Calculated properties

DFT (LDA) run on vacancy-compensated Y-doped Pca2₁ ZrO2, Y on 6.25% of cation sites and vacancies on 1.56% of O sites, (111) film at +2% biaxial strain, one quasi-random Zr30Y2O63 cell (remark: not checked against measurements) finished: unit-cell dimension a = 5.254 angstrom, unit-cell parameter b = 5.072 angstrom, unit-cell dimension along the c axis = 5.093 angstrom
PBEsol + Boltzmann transport with a constant mean free path run on LiNi2Si in Fm-3m, r2SCAN structure (remark: the same calculation in r2SCAN missed its lab check) finished: weak-field ordinary Hall coefficient at 295 K = 0.109 ×10⁻¹⁰ m³/C
rev-vdW-DF2 run on reaction NO* → N* + O* on Ni/Si-terminated NiSi(010) (axes b < a < c) finished: length of the breaking N-O bond in the transition state = 1.83 angstrom, absolute value of the transition-state imaginary frequency, frozen slab = 398 cm-1, net Bader charge on the adsorbate in the activated complex = -2.29 e, zero-point energy correction to the forward activation energy = -0.05 eV
r²SCAN+rVV10 run on borophosphosilicate glass with a 3:2:14 molar ratio of boron to phosphorus to silicon (model composition Si28B6P4O75), one HF molecule, at one cell's bottleneck, in a ring of 6 Si, 1 B and 7 O atoms, centred 1.99 Å from the nearest atom of the undisturbed glass, closest contact H to O 1.60 Å (remark: the glass is a bond-switching model; for the intact gas, which may also react with the glass) finished: hopping distance for the barrier crossing = 2.2 angstrom, net displacement of the most displaced host atom in the barrier-crossing event = 0.6 angstrom, migration energy E_m for that individual jump from its shallower side, computed with coarser settings = 0.18 eV, barrier height of that single hop above the lower of its two minima, at coarser numerical settings = 0.26 eV
DD-r²SCAN run on Si2N2O in Cmc2_1, H interstitial (H_i), net spin 0 μB at charge +1 and 1 μB at charge 0 (remark: a lower electronic state was found; one charge is never the lowest (negative U); one vibration describes it poorly; such values missed their lab check) finished: dimensionless Huang–Rhys coupling constant S for the defect relaxing in charge state +1 from its charge 0 geometry = 16, ħω_eff, charge state q = +1, along the +1/0 configuration coordinate = 352 meV, ħω_eff, charge state q = 0, along the +1/0 configuration coordinate = 62 meV
LAK on r²SCAN geometries run on amorphous form of InGaZnO4, O atom (bonded to 3 Ga; 2.94 Å from the defect) at an O vacancy (charge +2; the missing O was bonded to 2 Ga and 1 Zn; nearest metals Ga at 2.3 Å, Zn at 2.6 Å, Ga at 3.0 Å, Ga at 3.4 Å and Zn at 3.4 Å) (remark: such values missed their lab check; a learned potential made the glass) finished: ¹⁷O C_Q = 4.88 MHz
DFT-r2SCAN run on monoclinic ZrO2, C-on-O substitution paired with a C-on-O substitution (CO–CO), charge -2, on the O site with 4 Zr at 2.15 to 2.27 Å and the O site with 3 Zr at 2.05 to 2.16 Å finished: Zr QTAIM charge (single atom, 2.0 Å from the defect centre, lower-valued of 2 site types there) = 2.37 e, Bader charge on a single Zr atom at 2.0 Å from the defect centre, the higher of 2 distinct values there = 2.43 e, Q_Zr (Bader, single atom at r = 2.4 Å from the defect centre) = 2.53 e, Q_O (Bader, single atom at r = 2.7 Å from the defect centre) = -1.34 e, Q_O (Bader, single atom at r = 2.8 Å from the defect centre) = -1.36 e, Q_Zr (Bader, single atom at r = 2.9 Å from the defect centre) = 2.41 e
PBEsol on r²SCAN geometries run on HfO2, recoiling O atom, monoclinic baddeleyite structure, axes a < b < c, β = 99°, bonded to 4 Hf, 192-atom cell at 0 K, kicked about 3° off [001], 50° from pointing at a bonded neighbour, on a line that passes 0.2 Å from the O atom 2.6 Å ahead, one trajectory after a recoil of 20.6 eV (remark: not checked against measurements) finished: stored defect energy after relaxation = 5.17 eV
DFT-HSE06 run on amorphous HfO2 on amorphous InGaZn4O7, Zn atom (bonded to 4 O at 1.97 to 2.01 Å; 0.3 Å into the amorphous HfO2 from the interface) in a stack (remark: one small model of the interface) finished: IAO atomic charge of zinc in the electronic ground state = 1.48 e
HSE06 on r²SCAN geometries run on amorphous In-Ga-Zn oxide (In:Ga:Zn = 1:1:4), O atom (bonded to 1 In and 3 Zn at 1.93 to 2.13 Å), defect-free, quenched sample 2 (remark: such values missed their lab check; a learned potential made the glass) finished: ¹⁷O C_Q = 2.67 MHz
HSE06 ΔSCF run on SiO2 on (001) silicon (model 2), Si atom (bonded to 1 O at 1.69 Å and 3 Si at 2.35 to 2.45 Å; 1.7 Å from the defect's centre; 2.6 Å into the Si from the interface) at a regular Si-Si bond with added S (charge 0; 1.6 Å into the Si from the interface) in a stack (remark: atoms' shifts narrowly missed their lab check; one small model of the interface; the passivant doesn't stay bonded at the defect; the named bond stays whole, and another breaks; the frozen core made Si's shifts 12% too large in test molecules) finished: Si 2p binding energy shift with respect to the average in the interior of defect-free silicon = 1.04 eV
r²SCAN+rVV10 run on H-covered Ge(001)-2×1, with one B atom as the first atom's partner in its dimer, reaction H* + H* → H2(g) (recombinative desorption) at neighbouring atoms of two dimers in one row (Ge-H and Ge-H), no H on B, 2.56 nm² cell finished: E_ZPE(TS) − E_ZPE(initial state) = -0.10 eV, ZPE correction to the reaction energy, with separated products as the final state = -0.14 eV
B3LYP-D4/C-PCM with no outer waters run on [In(C10H12N2O8)(OH)]2− in water, distorted capped trigonal prismatic, singlet, ligand bound by 2 amine N and 4 carboxyl O; ligand, in any protonation state: ethylenediaminetetraacetate finished: max. harmonic vib. freq. = 3816 cm-1
transition-state theory on optB88-vdW//r²SCAN+rVV10 run on bare (100) face of TiN, reaction RuO4 → RuO3* + O* at a full inhibitor layer of pyridine (bound by pyridine → C5H4N* + ½ H2; 4.5 per nm²), 1.78 nm² cell, gas at 10 Pa (remark: not checked against measurements; from a constrained structure, not a true saddle; its electronic state is in doubt; other bonds change too; with estimated vibrations) finished: log10(k_rev/s⁻¹) at 250 °C = -3.6
ωB97M-V//r²SCAN+rVV10 run on δ-ZnCl2(100) surface, reaction Zn(N2H4)* + N2H4(g) → Zn(N2H4)2* at a top Zn atom (originally bonded to 4 Cl), 1.82 nm² cell (remark: not checked against measurements) finished: ΔE_rxn for the ligand-uptake step = -1.38 eV
r²SCAN ΔSCF on r²SCAN+rVV10 geometries run on bare MgO(100), surface Mg atom (bonded to 5 O, and to N of the adsorbate; 0.1 Å above the adsorbate-free surface's top heavy atom) beside intact adsorbed SiMe3(NMe2), coverage 0.71 per nm² (remark: its lab check passed, but had no case like this) finished: XPS chemical shift of Mg 2p3/2 from the substrate component = 0.51 eV, initial-state contribution to the Mg 2p3/2 core-level shift relative to the substrate peak = 0.38 eV, final-state component of the Mg 2p3/2 CLS (referenced to the substrate line) = 0.13 eV
DFT-r2SCAN run on amorphous In-Ga-Zn-O (In:Ga:Zn = 4:2:3), Zn atom (bonded to 4 O; 3.43 Å from the defect) at interstitial H (charge -1; as a hydroxyl; nearest metals Zn at 2.7 Å, Ga at 2.7 Å, Zn at 2.7 Å, In at 2.8 Å and In at 3.0 Å) (remark: such values missed their lab check; a learned potential made the glass; metals trap two of the electrons, and in HSE06 such forms are almost never as stable as charge +1; includes a lasting rearrangement of the glass) finished: ⁶⁷Zn quadrupolar coupling constant C_Q = 16.3 MHz, electric-field-gradient (EFG) asymmetry η = 0.73
transition-state theory on ωB97M-V//r²SCAN+rVV10 run on otherwise H-covered Ge(001)-2×1, strained by −1.5% in its plane, reaction Cl* + H* → HCl(g) (recombinative desorption; both atoms leave one Ge atom) with both atoms from the first of two neighbouring top atoms that aren't dimerised (GeH-Cl and GeH-H), 2.48 nm² cell (remark: r2SCAN+rVV10 missed its lab check on barriers) finished: log10[k(300 °C)/s⁻¹] = -4.9, log10[k(400 °C)/s⁻¹] = -2.1, log10[k(500 °C)/s⁻¹] = 0.0
r²SCAN+rVV10 run on Hf0.5Zr0.5O2 in space group Pca2₁ (No. 29), (001) film at +3% biaxial strain, one quasi-random Hf16Zr16O64 cell, uniform polarization reversal with oxygen crossing the cation planes, through Pbcm finished: mean anion–cation relative displacement = 0.755 angstrom, average dynamical charge per anion along the switching path = -2.12 e
r²SCAN+rVV10 run on vacancy-compensated La-doped Pca2₁ Hf0.5Zr0.5O2, La on 6.25% of cation sites and vacancies on 1.56% of O sites, (001) film at 0% biaxial strain, one quasi-random Hf15Zr15La2O63 cell, single domain, axis 1 the long one and 3 along the polarization as counted from fluorite (remark: not checked against measurements) finished: C44 = 87 GPa, C55 = 81 GPa, C66 = 114 GPa
r²SCAN + Boltzmann transport with electron-phonon scattering run on Nb3Au2 in I4/mmm (remark: this method missed its lab check on Hall coefficients for a constant mean free path) finished: low-field ordinary Hall constant at 295 K for a field applied along the a direction (positive if hole-like) = 5.42 ×10⁻¹⁰ m³/C, ordinary Hall resistivity per unit field ρ_H/B at 295 K for weak B along c (negative for electron-like conduction) = 2.01 ×10⁻¹⁰ m³/C, ordinary R_H at 295 K (low-field limit, directional average, negative if electron-like) = 4.29 ×10⁻¹⁰ m³/C, Hall mobility μ_H limited by electron-phonon scattering (T = 295 K, from orientationally averaged quantities) = 15 cm²/(V s)
DD-RSH-CAM run on α-quartz GeO2 in P3_121, Fe-on-Ge substitution (FeGe) (remark: this method missed its lab check) finished: lowest value of q among the stable charge states = -1 e
r²SCAN on r²SCAN+rVV10 geometries run on F-terminated Si(100)-(2×1) (one F per dimer atom), Al atom (in CH3AlCl; bonded to C and Cl, and to 2 F of the surface) of reacted AlMe2Cl (split into CH3AlClF (with F from the slab, on F) and CH3 (on Si)), coverage 0.85 per nm² (remark: other products may be lower) finished: net Bader charge of the aluminum atom in the ground state = 2.40 e, Bader charge of Al with the core hole (hole charge included) = 2.64 e, increase in the adsorbate's Bader electron population with the core hole (an overestimate of the charge transfer) = 0.24
PBEsol ΔSCF on r²SCAN+rVV10 geometries run on H_fcc/Ru(0001) at θ_H = 1, O atom (in HO2; bonded to O, and to 2 Ru of the surface) of reacted O2 (turned into HO2 (with H from the slab, on Ru)), coverage 0.99 per nm² (remark: other products may be lower) finished: Fermi-referenced O 1s XPS binding energy calibrated to a single measured peak = 531.52 eV
RPBE run on B-segregated Ru(0001)/3C-SiC(111) coincidence interface, Si-terminated, one solute atom per 0.76 nm², matched at 4:3 surface cells, rotated by 30°, SiC strained by 1.4% and 1.4% (remark: the same calculation in r2SCAN missed its lab check; an idealized interface, with no sites tried inside the SiC; a lower, rearranged form isn't counted; includes a transfer of charge that parted faces wouldn't have) finished: effect of solute on work of separation, per solute atom, Rice-Wang (positive = cohesion-enhancing, negative = embrittling), SiC-side fracture surface carrying the solute = -0.24 eV
DFT-r2SCAN run on LiNbO3 in R3c, LiNbO3-type structure, in tension along [10-11], other stresses relaxed finished: volume strain ε_V in tension at ε = 1% = 0.4 %, volume strain ε_V in tension at ε = 2.5% = 1.3 %, volume strain ε_V in tension at ε = 5% = 2.8 %, volume strain ε_V in tension at ε = 7.5% = 4.6 %, volume strain ε_V in tension at ε = 8.1% = 5.2 %, volume strain ε_V in tension at ε = 8.8% = 5.8 %
DFT-r2SCAN run on RbAu4In2 in I4/mcm, r2SCAN structure finished: mean Fermi velocity v_F = 8.98 ×10⁵ m/s
LAK on r²SCAN geometries run on amorphous In-Ga-Zn-O (In:Ga:Zn = 1:3:6), O atom (neighbours Ga at 1.87 Å (which has 4 O), Ga at 1.97 Å (5 O), Ga at 2.01 Å (5 O); 3.34 Å from the defect) at an O vacancy (charge +1; the missing O was bonded to 1 In, 1 Ga and 2 Zn; nearest metals Zn at 1.8 Å, Zn at 1.9 Å, Ga at 2.3 Å, In at 2.5 Å and Zn at 2.8 Å) (remark: not checked against measurements; a learned potential made the glass; this form is never the stable one in HSE06) finished: ¹⁷O isotropic hfcc = -44.9 MHz, ¹⁷O hyperfine principal value (smallest in magnitude) = -37.6 MHz, principal ¹⁷O HFCC (middle in magnitude) = -37.7 MHz, principal ¹⁷O hyperfine coupling constant of largest magnitude = -59.5 MHz
CCSD(T)//ωB97X-D3(BJ) run on gas-phase dissociative ionization e⁻ + Nb(OMe) → Nb⁺ + OCH3 + 2 e⁻ (remark: not checked against measurements; an atom's spin-orbit lowering may be too small) finished: thermodynamic threshold (T = 0 K) = 11.08 eV
r²SCAN+rVV10 run on hydroxylated h-La2O3(0001) with 10.0 OH/nm², reaction O-HfCl3* + H2O → O-HfCl2(OH)* + HCl (co-reactant's ligand exchange; following O-H* + HfCl4 → O-HfCl3* + HCl; the grafted Hf is bonded to one O and two OH of the surface), 1.20 nm² cell finished: ΔZPE‡ (transition state minus adsorbed state) = -0.03 eV, zero-point vibrational energy (ZPVE) correction to the TS energy, relative to the separated reactants = 0.07 eV, ZPE correction to the adsorption energy of the unreacted adsorbed state = 0.10 eV, zero-point vibrational energy (ZPVE) correction to the reaction energy between separated reactants and separated products = -0.08 eV
r²SCAN-D4//ωB97X-D3(BJ) run on Cl⁺ fragment ion production via e⁻ + CFClI2 → CFI2 + Cl⁺ + 2e⁻ in the gas phase finished: thermodynamic threshold (T = 0 K) = 15.97 eV
r²SCAN+rVV10 run on initially unpassivated AlN(10-10) with fluorine adsorbed to an areal density of 13.0 atoms/nm², 0.93 nm² cell (remark: a rebuilt layer, which a real surface needn't reach; not fully relaxed) finished: mean Bader charge before the modification, lifted surface Al bonded to 3 F of the added atoms = 2.43 e, average Bader charge after modification on lifted surface Al bonded to 3 added F = 2.59 e